First-principles data

We ran PET-OMat-S (machine-learned potential) on TaPt₃ (space group Pmmn, #59) and found that its formation energy is -0.7 eV per atom. When BaCu3Si (space group P4/nmm) is calculated with SevenNet-0 (machine-learned potential), the formation energy is -0.2 eV per atom.